Relaxed structures from a DFT study of interstitial Ni at the Si core of the Frank partial of vacancy type in SiC (P63mc)

They can include metastable forms and reference structures, such as a clean host or a free molecule. Learned potentials proposed many of the starting structures, and made any amorphous part.

The defect in the dipole's cell (C360NiSi360, charge -2), relaxed in r2SCAN:
721
Lattice="15.9459 -19.0004 0.0069 16.0182 19.0004 0.1043 0 0 12.3107" pbc="T T T"
Si 21.265 -10.888 0.047
C 15.94 -9.057 0.033
Si 19.476 -8.429 0.048
C 14.2 -6.474 0.049
C 21.252 -9.002 0.053
Si 24.791 -8.069 0.069
C 19.484 -6.544 0.066
Si 15.987 -5.92 0.063
Si 21.239 -5.862 0.07
C 16.035 -4.053 0.092
C 21.258 -4.001 0.084
C 10.71 -3.701 0.065
Si 17.803 -3.431 0.092
Si 12.552 -3.331 0.095
Si 22.999 -3.307 0.077
C 17.878 -1.563 0.116
C 23.177 -1.419 0.08
Si 16.141 -0.933 0.133
Si 21.371 -0.895 0.109
C 21.248 0.922 0.146
Si 19.535 1.543 0.135
C 8.986 2.858 0.118
C 14.294 3.403 0.146
C 19.493 3.419 0.117
Si 10.734 3.735 0.147
Si 16.038 4.047 0.13
Si 21.26 3.974 0.107
C 10.688 5.592 0.112
Si 7.116 5.738 0.067
C 21.28 5.848 0.095
C 16.014 5.92 0.11
Si 12.46 6.357 0.112
Si 17.779 6.558 0.102
C 7.125 7.643 0.066
C 12.469 8.232 0.095
C 17.774 8.452 0.088
Si 10.659 8.657 0.087
Si 16 9.057 0.089
C 10.659 10.532 0.069
C 12.692 -1.508 0.17
Si 10.981 -0.872 0.225
C 16.118 0.929 0.152
Si 14.389 1.545 0.182
C 11.04 0.916 0.282
Si 9.221 1.019 0.393
Si 6.35 0.231 1.228
C 7.996 -3.314 1.41
Si 4.453 -2.305 1.43
C 4.489 -0.356 1.358
C 16.791 -16.734 1.49
C 18.623 -14.191 1.53
C 13.247 -13.977 1.522
Si 15.042 -13.452 1.528
C 9.731 -11.069 1.531
Si 13.291 -10.796 1.546
C 7.945 -8.376 1.51
Si 11.516 -8.132 1.546
C 6.163 -5.671 1.484
Si 7.969 -5.22 1.468
C 2.624 -2.903 1.461
Si 0.788 0.335 1.453
C 6.347 2.283 1.484
Si 2.665 2.885 1.482
Si 20.408 -13.517 1.553
C 20.404 -11.588 1.578
C 15.052 -11.539 1.551
Si 18.612 -10.986 1.567
C 18.601 -9.089 1.583
C 13.27 -8.907 1.56
C 23.92 -8.771 1.607
Si 16.834 -8.444 1.579
Si 22.117 -8.312 1.598
C 16.848 -6.558 1.599
C 22.116 -6.447 1.608
C 11.522 -6.251 1.56
Si 18.616 -5.929 1.607
Si 13.343 -5.822 1.59
Si 23.861 -5.72 1.609
C 18.651 -4.061 1.627
C 13.401 -3.975 1.629
C 23.847 -3.904 1.612
Si 15.188 -3.412 1.635
Si 20.405 -3.397 1.626
C 29.176 -3.144 1.599
Si 9.817 -3.009 1.607
Si 25.502 -2.989 1.61
C 20.499 -1.543 1.643
Ni 28.477 -1.255 1.6
Si 24.27 -1.057 1.603
C 30.895 -0.279 1.582
C 25.289 0.522 1.566
Si 27.161 0.787 1.587
C 27.356 2.699 1.606
Si 29.194 3.099 1.608
Si 8.036 3.301 1.632
C 22.098 3.362 1.647
Si 23.884 3.804 1.615
C 8.027 5.209 1.619
C 23.935 5.664 1.619
C 18.645 5.925 1.642
Si 25.752 6.034 1.625
Si 9.776 6.082 1.644
Si 15.132 6.52 1.647
Si 20.424 6.498 1.634
C 9.795 7.962 1.629
Si 7.979 8.357 1.609
C 15.129 8.404 1.631
C 20.421 8.388 1.623
Si 23.992 8.731 1.622
Si 13.334 8.913 1.631
Si 18.661 9.066 1.624
C 13.325 10.806 1.616
C 18.644 10.969 1.611
Si 11.51 11.25 1.611
Si 22.202 11.417 1.609
Si 16.86 11.616 1.611
C 11.489 13.147 1.604
C 16.84 13.542 1.598
Si 13.23 13.966 1.601
Si 18.636 14.17 1.589
Si 14.987 16.728 1.584
C 15.28 -1.551 1.672
Si 13.554 -0.915 1.705
Si 18.743 -0.931 1.654
C 13.564 0.924 1.733
C 18.68 0.928 1.674
Si 22.197 1.493 1.696
Si 16.956 1.557 1.686
C 11.679 3.314 1.697
C 16.896 3.434 1.669
Si 13.413 3.979 1.682
Si 18.65 4.045 1.657
C 13.374 5.828 1.654
C 9.949 -1.179 1.794
Si 11.827 1.501 1.794
C 8.762 -0.071 2.041
C 7.28 -0.56 2.611
Si 7.178 -2.509 2.905
Si 3.561 0.308 2.933
C 14.073 -16.613 3.037
Si 15.884 -16.059 3.035
Si 8.847 -7.841 3.049
C 8.833 -5.941 3.025
Si 5.311 -4.947 3.016
C 5.343 -3.002 2.978
C 1.718 -0.322 2.978
C 3.587 2.24 3.012
Si 5.402 2.907 3.033
C 15.929 -14.138 3.062
Si 17.72 -13.538 3.073
Si 12.384 -13.258 3.067
C 17.725 -11.622 3.1
C 12.39 -11.348 3.082
Si 15.949 -10.95 3.096
Si 21.265 -10.887 3.126
Si 10.636 -10.549 3.074
C 15.94 -9.057 3.113
C 21.252 -9.002 3.133
C 10.603 -8.657 3.079
Si 19.475 -8.429 3.128
Si 14.182 -8.35 3.106
Si 24.791 -8.07 3.149
C 14.2 -6.474 3.127
C 19.483 -6.544 3.144
C 24.785 -6.209 3.15
Si 15.987 -5.92 3.141
Si 21.239 -5.862 3.149
Si 10.662 -5.564 3.098
C 10.71 -3.701 3.142
Si 22.999 -3.307 3.149
C 23.176 -1.419 3.142
C 28.096 0.081 3.084
Si 29.967 0.452 3.131
Si 24.445 1.291 3.099
C 5.383 4.869 3.085
Si 7.116 5.738 3.147
C 7.125 7.643 3.147
C 21.304 10.848 3.15
Si 19.539 11.582 3.147
C 19.527 13.505 3.13
Si 15.926 14.168 3.137
C 15.905 16.107 3.126
Si 17.726 16.752 3.106
Si 26.498 -5.351 3.154
C 16.035 -4.053 3.169
C 21.258 -4.001 3.16
C 26.451 -3.462 3.159
Si 17.803 -3.431 3.17
Si 12.552 -3.331 3.172
Si 28.141 -2.664 3.164
C 17.878 -1.563 3.193
C 12.692 -1.508 3.248
Si 16.14 -0.933 3.21
Si 21.37 -0.896 3.18
C 16.117 0.929 3.23
C 21.245 0.922 3.223
Si 19.533 1.543 3.214
C 8.986 2.858 3.196
C 24.71 3.132 3.151
C 14.294 3.403 3.224
C 19.493 3.419 3.196
Si 26.535 3.399 3.162
Si 10.734 3.735 3.226
Si 16.038 4.047 3.208
Si 21.26 3.974 3.187
C 26.603 5.311 3.172
C 10.688 5.592 3.191
C 21.279 5.848 3.174
C 16.014 5.92 3.188
Si 23.078 6.331 3.162
Si 12.46 6.357 3.191
Si 17.779 6.558 3.18
C 12.469 8.232 3.174
C 23.077 8.213 3.161
C 17.774 8.452 3.166
Si 10.659 8.657 3.168
Si 21.323 8.952 3.16
Si 16 9.057 3.167
C 10.659 10.532 3.154
C 15.983 10.957 3.154
Si 14.183 11.508 3.159
C 14.158 13.432 3.154
Si 10.981 -0.872 3.303
Si 14.389 1.545 3.26
C 11.04 0.916 3.36
Si 9.221 1.019 3.471
Si 6.35 0.231 4.306
C 4.489 -0.356 4.436
Si 7.969 -5.22 4.546
C 7.997 -3.314 4.488
C 2.625 -2.903 4.54
Si 4.453 -2.305 4.508
Si 0.779 0.33 4.528
C 16.785 -16.742 4.567
C 18.62 -14.194 4.608
C 13.24 -14 4.601
Si 15.035 -13.466 4.606
Si 20.406 -13.518 4.632
C 15.048 -11.548 4.629
C 9.73 -11.071 4.612
Si 18.61 -10.988 4.646
Si 13.289 -10.8 4.626
C 13.27 -8.909 4.639
C 7.945 -8.376 4.588
Si 11.516 -8.132 4.624
C 11.522 -6.251 4.637
C 6.164 -5.671 4.562
C 25.293 0.482 4.64
Si 27.189 0.585 4.645
C 6.347 2.283 4.562
Si 2.661 2.882 4.561
C 20.402 -11.589 4.657
C 18.601 -9.09 4.661
C 23.921 -8.766 4.688
Si 16.833 -8.445 4.657
Si 22.117 -8.311 4.677
C 16.848 -6.559 4.678
C 22.115 -6.446 4.687
Si 18.615 -5.929 4.685
Si 13.343 -5.822 4.668
Si 23.86 -5.718 4.689
C 18.651 -4.061 4.704
C 13.401 -3.975 4.707
C 23.836 -3.903 4.691
Si 15.188 -3.412 4.713
Si 20.406 -3.397 4.703
Si 9.817 -3.009 4.684
Si 25.48 -2.987 4.692
C 29.12 -3.003 4.706
C 20.5 -1.544 4.719
Si 24.244 -1.068 4.674
Si 18.743 -0.931 4.731
C 30.886 -0.296 4.652
C 27.37 2.582 4.692
Si 29.186 3.063 4.686
Si 8.036 3.301 4.71
C 16.896 3.435 4.747
C 22.099 3.358 4.726
Si 23.884 3.801 4.696
Si 18.65 4.046 4.735
C 8.027 5.209 4.698
C 23.935 5.661 4.7
C 13.373 5.829 4.733
C 18.644 5.926 4.72
Si 25.751 6.03 4.71
Si 9.776 6.083 4.723
Si 15.131 6.521 4.725
Si 20.423 6.498 4.712
C 9.794 7.963 4.709
Si 7.98 8.361 4.689
C 15.127 8.406 4.71
C 20.42 8.388 4.701
Si 23.992 8.731 4.701
Si 13.332 8.916 4.711
Si 18.66 9.067 4.702
C 13.321 10.809 4.699
C 18.644 10.97 4.69
Si 11.511 11.265 4.695
Si 22.202 11.417 4.687
Si 16.861 11.62 4.69
C 11.496 13.17 4.689
C 16.842 13.545 4.677
Si 13.225 14.023 4.695
Si 18.637 14.171 4.667
Si 14.962 16.757 4.653
C 15.28 -1.551 4.75
Si 13.554 -0.915 4.783
C 13.564 0.924 4.811
C 18.679 0.928 4.752
Si 22.2 1.489 4.769
Si 16.956 1.557 4.764
C 11.679 3.314 4.775
Si 13.413 3.979 4.76
C 9.949 -1.179 4.872
Si 11.828 1.501 4.872
C 8.762 -0.071 5.119
C 7.28 -0.561 5.689
Si 7.178 -2.509 5.983
Si 3.558 0.307 6.01
C 14.043 -16.677 6.113
Si 15.868 -16.09 6.113
C 15.916 -14.16 6.14
Si 12.382 -13.274 6.144
Si 8.848 -7.841 6.127
C 8.833 -5.941 6.103
Si 5.311 -4.947 6.094
C 5.343 -3.001 6.056
C 1.714 -0.322 6.055
C 3.585 2.239 6.09
Si 5.4 2.906 6.111
Si 17.712 -13.55 6.15
C 17.719 -11.629 6.177
C 12.388 -11.358 6.16
Si 15.945 -10.956 6.173
Si 21.264 -10.887 6.204
Si 10.637 -10.551 6.152
C 15.939 -9.061 6.19
C 21.252 -9.001 6.211
C 10.604 -8.658 6.157
Si 14.182 -8.351 6.183
Si 19.475 -8.43 6.205
Si 24.797 -8.052 6.226
C 14.2 -6.475 6.205
C 19.483 -6.545 6.222
C 24.799 -6.184 6.226
Si 15.987 -5.92 6.219
Si 21.238 -5.862 6.227
Si 10.663 -5.564 6.176
Si 26.518 -5.279 6.228
C 16.035 -4.053 6.247
C 21.254 -4.002 6.24
C 10.71 -3.701 6.22
Si 17.803 -3.431 6.247
C 26.49 -3.353 6.225
Si 12.552 -3.331 6.25
Si 22.993 -3.309 6.23
Si 28.148 -2.333 6.217
C 23.168 -1.424 6.223
C 28.076 -0.264 6.191
Si 29.95 0.361 6.2
Si 24.456 1.273 6.174
C 24.713 3.115 6.226
Si 26.542 3.348 6.231
C 5.382 4.868 6.163
C 26.605 5.28 6.245
Si 7.116 5.739 6.224
Si 23.077 6.329 6.24
C 7.125 7.644 6.224
C 23.076 8.212 6.239
C 17.771 8.455 6.243
Si 10.658 8.663 6.246
Si 21.323 8.953 6.238
Si 15.996 9.062 6.245
C 10.66 10.54 6.232
C 21.304 10.848 6.227
C 15.978 10.966 6.232
Si 14.178 11.525 6.235
Si 19.54 11.582 6.225
C 14.154 13.461 6.231
C 19.528 13.506 6.208
Si 15.926 14.181 6.214
C 15.895 16.115 6.197
Si 17.719 16.752 6.181
C 17.879 -1.563 6.27
C 12.692 -1.508 6.325
Si 16.141 -0.933 6.288
Si 21.366 -0.897 6.259
C 16.118 0.929 6.308
C 21.248 0.921 6.299
Si 14.389 1.545 6.338
Si 19.535 1.542 6.29
C 8.986 2.858 6.274
C 14.294 3.403 6.302
C 19.493 3.418 6.274
Si 10.734 3.735 6.303
Si 16.037 4.047 6.285
Si 21.26 3.971 6.264
C 10.688 5.592 6.269
C 21.279 5.846 6.252
C 16.013 5.921 6.266
Si 12.459 6.359 6.268
Si 17.777 6.56 6.257
C 12.467 8.234 6.252
Si 10.981 -0.872 6.38
C 11.04 0.916 6.437
Si 9.221 1.019 6.549
Si 6.349 0.231 7.384
C 4.487 -0.356 7.513
C 16.781 -16.747 7.646
C 6.164 -5.671 7.64
Si 7.969 -5.22 7.624
C 7.997 -3.314 7.566
C 2.622 -2.902 7.616
Si 4.451 -2.305 7.585
Si 0.779 0.328 7.608
C 6.346 2.283 7.639
Si 2.658 2.88 7.638
C 18.617 -14.197 7.685
C 13.237 -14.017 7.677
Si 15.031 -13.476 7.684
Si 20.404 -13.519 7.709
C 15.045 -11.554 7.707
C 20.401 -11.59 7.734
C 9.73 -11.076 7.686
Si 18.608 -10.991 7.722
Si 13.288 -10.804 7.702
C 18.6 -9.092 7.738
C 13.27 -8.911 7.715
C 7.945 -8.377 7.666
Si 16.833 -8.447 7.734
Si 11.517 -8.132 7.701
C 11.523 -6.251 7.715
Si 13.343 -5.822 7.745
C 30.893 -0.301 7.737
C 25.294 0.472 7.723
Si 27.187 0.533 7.743
Si 18.637 14.172 7.744
Si 14.963 16.759 7.739
C 23.923 -8.76 7.762
Si 22.118 -8.308 7.753
C 16.847 -6.56 7.755
C 22.118 -6.443 7.763
Si 18.614 -5.93 7.762
Si 23.866 -5.712 7.765
C 18.65 -4.061 7.782
C 13.401 -3.975 7.785
C 23.844 -3.897 7.767
Si 15.189 -3.412 7.791
Si 20.403 -3.397 7.781
Si 9.817 -3.009 7.762
Si 25.488 -2.967 7.766
C 29.106 -2.942 7.756
C 15.281 -1.551 7.828
C 20.5 -1.544 7.799
Si 24.232 -1.068 7.759
Si 18.744 -0.931 7.81
C 18.681 0.928 7.83
Si 22.203 1.485 7.847
Si 16.957 1.557 7.841
C 27.373 2.54 7.762
Si 29.183 3.038 7.763
Si 8.036 3.3 7.788
C 16.896 3.434 7.825
C 22.1 3.356 7.802
Si 23.886 3.795 7.77
Si 13.413 3.979 7.838
Si 18.65 4.046 7.812
C 8.028 5.209 7.775
C 23.935 5.657 7.774
C 13.373 5.829 7.81
C 18.643 5.926 7.797
Si 25.753 6.021 7.781
Si 9.776 6.084 7.8
Si 15.13 6.523 7.803
Si 20.422 6.498 7.789
C 9.794 7.964 7.785
Si 7.98 8.364 7.764
C 15.124 8.409 7.787
C 20.419 8.388 7.778
Si 23.993 8.729 7.777
Si 13.329 8.921 7.786
Si 18.659 9.068 7.779
C 13.317 10.817 7.771
C 18.643 10.971 7.767
Si 11.51 11.282 7.766
Si 22.203 11.416 7.764
Si 16.86 11.624 7.767
C 11.495 13.196 7.759
C 16.842 13.549 7.753
Si 13.213 14.075 7.757
C 9.949 -1.179 7.95
Si 13.555 -0.915 7.861
C 13.564 0.924 7.889
Si 11.828 1.501 7.95
C 11.679 3.314 7.853
C 8.762 -0.071 8.196
C 7.28 -0.56 8.766
C 5.343 -3.001 9.133
Si 7.178 -2.509 9.06
C 1.714 -0.322 9.134
Si 3.558 0.307 9.088
C 14.043 -16.677 9.195
Si 15.868 -16.09 9.193
C 15.916 -14.16 9.219
Si 17.712 -13.55 9.228
Si 12.381 -13.273 9.218
C 12.388 -11.357 9.236
Si 15.945 -10.956 9.249
Si 10.637 -10.551 9.226
C 10.603 -8.658 9.233
Si 8.848 -7.841 9.204
C 8.833 -5.941 9.181
Si 5.311 -4.947 9.171
C 3.585 2.239 9.167
Si 5.4 2.906 9.188
C 5.382 4.868 9.239
C 17.719 -11.629 9.255
Si 21.264 -10.887 9.28
C 15.939 -9.061 9.266
C 21.252 -9.001 9.286
Si 14.182 -8.351 9.26
Si 19.475 -8.43 9.281
Si 24.797 -8.052 9.303
C 14.2 -6.475 9.282
C 19.483 -6.545 9.298
C 24.799 -6.184 9.303
Si 15.987 -5.92 9.296
Si 21.238 -5.862 9.303
Si 10.663 -5.564 9.253
Si 26.519 -5.279 9.304
C 16.035 -4.053 9.325
C 21.254 -4.002 9.316
C 10.71 -3.701 9.298
Si 17.803 -3.431 9.325
C 26.489 -3.353 9.304
Si 12.552 -3.331 9.328
Si 22.994 -3.309 9.307
Si 28.148 -2.333 9.295
C 17.879 -1.563 9.349
C 23.169 -1.424 9.31
Si 21.367 -0.897 9.341
C 28.077 -0.263 9.298
Si 29.951 0.36 9.284
Si 24.459 1.273 9.251
C 24.713 3.116 9.301
Si 26.543 3.35 9.301
Si 21.26 3.971 9.34
C 26.605 5.282 9.314
C 10.688 5.592 9.345
Si 7.116 5.739 9.3
C 21.279 5.846 9.328
C 16.013 5.921 9.343
Si 23.077 6.33 9.314
Si 12.459 6.359 9.345
Si 17.777 6.56 9.335
C 7.125 7.644 9.299
C 12.466 8.234 9.328
C 23.076 8.212 9.314
C 17.771 8.455 9.321
Si 10.658 8.663 9.32
Si 21.323 8.953 9.314
Si 15.996 9.062 9.322
C 10.66 10.54 9.303
C 21.304 10.848 9.304
C 15.978 10.965 9.307
Si 14.178 11.525 9.302
Si 19.54 11.582 9.302
C 14.154 13.461 9.285
C 19.528 13.506 9.285
Si 15.927 14.18 9.29
C 15.895 16.114 9.28
Si 17.719 16.752 9.26
C 12.692 -1.508 9.403
Si 16.141 -0.933 9.366
C 16.118 0.929 9.385
C 21.25 0.921 9.378
Si 14.389 1.545 9.415
Si 19.536 1.542 9.368
C 8.986 2.858 9.351
C 14.294 3.403 9.379
C 19.493 3.418 9.35
Si 10.734 3.735 9.38
Si 16.037 4.047 9.363
Si 10.981 -0.872 9.458
C 11.04 0.916 9.515
Si 9.221 1.019 9.626
Si 6.35 0.231 10.461
C 7.996 -3.314 10.643
C 4.489 -0.356 10.59
C 16.785 -16.742 10.725
C 7.945 -8.376 10.743
C 6.164 -5.671 10.717
Si 7.969 -5.22 10.701
C 2.625 -2.903 10.693
Si 4.453 -2.305 10.662
Si 0.779 0.329 10.688
C 6.347 2.283 10.716
Si 2.661 2.882 10.715
C 18.62 -14.194 10.762
C 13.24 -14 10.754
Si 15.035 -13.466 10.761
Si 20.406 -13.518 10.785
C 20.402 -11.589 10.81
C 15.048 -11.548 10.784
C 9.73 -11.07 10.761
Si 18.61 -10.988 10.799
Si 13.289 -10.8 10.777
C 18.601 -9.09 10.814
C 13.27 -8.909 10.792
C 23.921 -8.766 10.837
Si 16.834 -8.445 10.81
Si 22.117 -8.311 10.83
Si 11.516 -8.132 10.778
C 16.848 -6.559 10.832
C 22.116 -6.446 10.84
C 11.522 -6.251 10.792
Si 18.615 -5.929 10.84
Si 13.343 -5.822 10.822
Si 23.861 -5.718 10.84
C 23.836 -3.903 10.844
Si 9.817 -3.009 10.84
Si 25.48 -2.987 10.839
C 29.12 -3.003 10.806
Si 24.245 -1.067 10.844
C 30.887 -0.296 10.822
C 25.297 0.481 10.805
Si 27.191 0.585 10.841
C 27.37 2.583 10.832
Si 29.187 3.063 10.84
Si 23.884 3.802 10.844
C 23.935 5.662 10.849
Si 7.98 8.361 10.84
C 13.321 10.809 10.843
C 18.644 10.97 10.844
Si 11.511 11.265 10.838
Si 22.202 11.417 10.841
Si 16.861 11.62 10.843
C 11.496 13.17 10.83
C 16.842 13.545 10.829
Si 13.225 14.022 10.819
Si 18.637 14.171 10.821
Si 14.962 16.756 10.825
C 18.652 -4.061 10.86
C 13.401 -3.975 10.862
Si 15.188 -3.412 10.868
Si 20.406 -3.397 10.86
C 15.28 -1.551 10.905
C 20.501 -1.543 10.879
Si 13.554 -0.915 10.938
Si 18.744 -0.931 10.889
C 18.681 0.928 10.907
Si 22.202 1.49 10.928
Si 16.957 1.557 10.919
Si 8.036 3.301 10.865
C 11.679 3.314 10.93
C 16.896 3.434 10.902
C 22.099 3.359 10.879
Si 13.413 3.979 10.915
Si 18.65 4.045 10.889
C 8.027 5.209 10.851
C 13.373 5.829 10.887
C 18.644 5.926 10.874
Si 25.751 6.032 10.851
Si 9.776 6.083 10.876
Si 15.131 6.521 10.88
Si 20.423 6.498 10.866
C 9.794 7.963 10.861
C 15.127 8.406 10.864
C 20.42 8.388 10.855
Si 23.992 8.731 10.853
Si 13.332 8.916 10.862
Si 18.66 9.067 10.856
C 9.949 -1.179 11.027
C 13.564 0.924 10.966
Si 11.828 1.501 11.027
C 8.762 -0.071 11.274
C 7.28 -0.56 11.844
Si 7.178 -2.509 12.138
Si 5.311 -4.947 12.249
C 5.343 -3.002 12.211
C 1.718 -0.322 12.211
Si 3.561 0.307 12.165
C 3.587 2.24 12.244
C 14.073 -16.614 12.272
Si 15.884 -16.059 12.27
C 15.929 -14.138 12.296
Si 17.72 -13.539 12.305
Si 12.384 -13.258 12.295
C 17.725 -11.622 12.333
C 12.39 -11.347 12.314
Si 15.948 -10.95 12.326
Si 10.636 -10.549 12.304
C 10.603 -8.657 12.311
Si 14.182 -8.35 12.337
Si 8.847 -7.841 12.282
C 8.833 -5.94 12.258
Si 10.662 -5.564 12.331
Si 28.142 -2.664 12.349
Si 24.452 1.291 12.321
Si 5.402 2.907 12.265
C 5.383 4.869 12.317
Si 17.726 16.752 12.335
C 24.785 -6.209 12.379
Si 26.498 -5.351 12.378
C 26.451 -3.462 12.37
C 28.097 0.075 12.405
Si 29.967 0.45 12.353
C 24.711 3.133 12.375
Si 26.535 3.401 12.369
C 26.603 5.313 12.385
Si 23.078 6.331 12.392
C 23.077 8.213 12.392
Si 21.323 8.952 12.392
C 21.304 10.848 12.382
C 15.983 10.957 12.385
Si 14.184 11.507 12.377
Si 19.539 11.582 12.38
C 14.158 13.431 12.362
C 19.527 13.505 12.363
Si 15.926 14.168 12.366
C 15.905 16.106 12.351
